First-principles data

formula	system	theory	remark	lower limit of the common logarithm of the Cu(111)-to-SiO₂ uptake-rate ratio at 150 °C	lower limit of the common logarithm of the Cu(111)-to-SiO₂ uptake-rate ratio at 250 °C	lower limit of the common logarithm of the Cu(111)-to-SiO₂ uptake-rate ratio at 350 °C	orders of magnitude by which uptake on Cu(111) is faster than on SiO₂ at 150 °C, upper limit	orders of magnitude by which uptake on Cu(111) is faster than on SiO₂ at 250 °C, upper limit	orders of magnitude by which uptake on Cu(111) is faster than on SiO₂ at 350 °C, upper limit
clean Cu(111) vs. amorphous SiO₂ with 4.1 OH/nm²	initial uptake of HfCl4 after the inhibitor trimethoxy(phenyl)silane (100 Pa; a layer with a one-molecule gap in each cell wherever it stays), precursor partial pressure 10 Pa	transition-state theory on optB88-vdW//r2SCAN+rVV10 (no better than guessing on published processes)	r2SCAN+rVV10 missed its lab check on sticking probabilities; first steps on ideal surfaces, not a film's selectivity; one patch of a glass that a learned potential made; the limits are for a further step that takes 1 s or no time; the slab has a lower form; this approach missed its lab check on selectivity	-8.1	-9.6	-10.6	0.0	0.0	0.0